Calculated properties

Calculations on thermal ALD of MoSi2 on Si-terminated hexagonal MoSi2(10-11) from MoF5, then SiCl4, then H2 (doses: 10 Pa for 2 s then 100 Pa for 10 s then 100 Pa for 10 s, with 5 s purges) with a mean-field microkinetic model on rev-vdW-DF2 (worse than guessing on published processes) (remark: this model missed its lab check; saturation is unsure, as dense layers rebuild the surface; no growth of MoSi2; that may be false, as this functional puts deposition too far uphill) yield a net Mo gain per ALD cycle at a substrate temperature of 200 °C of 0.00 atoms/nm², a net Si gain per ALD cycle at a substrate temperature of 200 °C of 0.00 atoms/nm², a net Mo gain per ALD cycle at a substrate temperature of 300 °C of 0.031 atoms/nm² and a net Si gain per ALD cycle at a substrate temperature of 300 °C of 0.00 atoms/nm².